[HSE] CuPS₄ [C2/c]: computed band gap = 1.72 eV